{"compound": "GeN4Si2", "space_group": "Pm, monoclinic", "system": "(100)-plane biaxial strain: +1%", "method": "RPBE", "reciprocal of the direction-averaged inverse hole effective mass [m0]": 1.166}
{"compound": "Pt4S7Se", "system": "2D sheet, strained +2% along both in-plane axes", "method": "GFN1-xTB (tight binding)", "reciprocal of the direction-averaged inverse hole effective mass [m0]": 1.642, "elastic strain energy [meV atom⁻¹]": 7.128, "mean in-plane 2D stress (positive = tensile) [N/m]": 1.469}
{"compound": "LuScSe7Si2", "space_group": "C2, monoclinic", "system": "pressurized to 8 GPa", "method": "PW91", "reciprocal of the direction-averaged inverse hole effective mass [m0]": 0.352}
{"compound": "GeN8Si5", "space_group": "Pm, monoclinic", "system": "uniaxial strain ∥ [010]: +1%", "method": "r2SCAN meta-GGA", "reciprocal of the direction-averaged inverse hole effective mass [m0]": 1.044, "elastic strain energy [meV atom⁻¹]": 1.859, "σ (uniaxial, tension positive) [GPa]": 5.207}
{"compound": "N2SnSr", "space_group": "P4/nmm, tetragonal", "system": "pressurized to 20 GPa", "method": "r2SCAN meta-GGA", "remark": "doubtful", "reciprocal of the direction-averaged inverse hole effective mass [m0]": 0.880}
{"compound": "Al8As7Sb", "space_group": "Pmm2", "method": "DFT (PBE)", "remark": "doubtful", "reciprocal of the direction-averaged inverse hole effective mass [m0]": 0.258}
{"compound": "LaLiO8W2", "space_group": "I-4, tetragonal", "method": "DFT (PBEsol)", "remark": "doubtful", "reciprocal of the direction-averaged inverse hole effective mass [m0]": 2.116}
{"compound": "CuInO8W2", "space_group": "P2, monoclinic", "system": "uniaxial strain ∥ [001]: -2%", "method": "r2SCAN meta-GGA", "remark": "doubtful", "reciprocal of the direction-averaged inverse hole effective mass [m0]": 3.103}
{"compound": "GaInO3", "space_group": "R32, rhombohedral", "system": "uniaxial strain ∥ [0001]: -1.5%", "method": "DFT (PBEsol)", "remark": "doubtful", "reciprocal of the direction-averaged inverse hole effective mass [m0]": 2.572}
{"compound": "AlInO3", "space_group": "P63/mmc, hexagonal", "system": "(0001)-plane biaxial strain: -0.75%", "method": "DFT (PBEsol)", "reciprocal of the direction-averaged inverse hole effective mass [m0]": 1.544, "elastic strain energy [meV atom⁻¹]": 1.479, "⟨σ∥⟩ (tension positive) [GPa]": -2.685}
{"compound": "montroydite (HgO)", "space_group": "Pnma", "method": "PBE+D3", "reciprocal of the direction-averaged inverse hole effective mass [m0]": 1.260}
{"compound": "CuS2Sc", "space_group": "P3m1, trigonal", "method": "DFT (PBEsol)", "reciprocal of the direction-averaged inverse hole effective mass [m0]": 0.467}